Computed values

interstitial B at the Σ3 (112)[1-10] symmetric tilt grain boundary in fluorite CoSi2, one solute per 1.04 nm² of boundary area; DFT (PBEsol) (remark: not checked against measurements); segregation energy from an interstitial site in bulk CoSi2 (negative if bound) (most stable site) -1.51 eV
SnS monolayer (SnS structure type), with -4% biaxial strain applied, after relaxing an initially polar structure; r2SCAN+rVV10 (remark: not checked against measurements); shortest Sn-S distance (Sn with 5 neighbors) 2.58 Å; longest Sn-S distance (Sn with 5 neighbors) 3.11 Å
otherwise H-covered Si(001)-2×1, reaction SiH2* → Si* + H2(g) (elimination from an adsorbed fragment; the group's H leaves with one of its own H atoms) bridging the two atoms of one dimer (Si and Si), 2.36 nm² cell; transition-state theory on HSE06-D3(BJ)//r2SCAN+rVV10 with a ωB97M-V cluster correction (remark: not checked against measurements; a higher saddle may lie on the way); log10 of the rate constant of crossing the barrier in s⁻¹ (400 °C) -0.5; log10 of the rate constant of crossing the barrier in s⁻¹ (600 °C) 2.9; log10 of the rate constant of crossing the barrier in s⁻¹ (800 °C) 5.0; log10 of the rate constant of crossing the barrier in s⁻¹ (1000 °C) 6.5
decomposition of adsorbed Ti(N(CH3)2)(NH2) to adsorbed Ti(NH2) and N(CH3)2 species on the N/Ti-terminated (100) surface of TiN; RPBE//rev-vdW-DF2 (remark: this method puts whole depositions too far uphill); reaction energy (each species adsorbed separately) 1.53 eV
melt-quenched amorphous InGaZnO4 (quench rate 270 K/ps), O atom (neighbours Ga at 1.92 Å (which has 4 O), Zn at 1.96 Å (4 O), Zn at 2.07 Å (4 O), Zn at 2.08 Å (4 O); 2.9 Å from the defect) at an O vacancy (charge +2; the missing O was bonded to 2 In and 2 Zn; nearest metals In at 2.4 Å, Zn at 2.4 Å, In at 2.4 Å, Zn at 2.5 Å and Zn at 3.2 Å); HSE06 ΔSCF on r2SCAN geometries (remark: not checked against measurements; a learned potential made the glass; without the cell's charged background, about 0.2 eV higher per unit of positive charge); core-level O 1s binding-energy shift (relative to its element's mean in the defect-free film) 0.89 eV
aqueous conversion of [BiF(H2O)7]²⁺ (dodecahedral, singlet) to [BiF(H2O)6]²⁺ (pentagonal bipyramidal, singlet), reaction balanced with liquid water; r2SCAN-D4/SMD//B3LYP-D4 with no outer waters (remark: not checked against measurements); standard Gibbs energy change at 25 °C 10.3 kJ/mol
H_i near the a-HfO2/a-InGa3Zn2O8 interface, within amorphous HfO2, 3.8 Å off interface 2, attached to 1 O in charge state q = +1, to 3 Hf in charge state q = -1, electron chemical potential at the VBM of a-InGa3Zn2O8, H2 molecules as reference; HSE06 hybrid DFT (remark: one site in one model; not checked against measurements); formation energy (charge +1) -3.18 eV; formation energy (charge 0) 2.35 eV
amorphous SiO2 with 4.1 OH per nm², HfI4 adsorbed on a full inhibitor layer of trimethoxy(propyl)silane (bound by Si(nPr)(OMe)3 + H* → SiC5H13O2* + CH4O; 2.8 per nm²), 1.45 nm² cell, gas at 10 Pa; transition-state theory on r2SCAN+rVV10 (remark: not checked against measurements; one patch of a glass that a learned potential made; the slab has a lower form; with estimated vibrations); log10 of the equilibrium fractional coverage by the intact molecule, ignoring reactions (250 °C) -10.0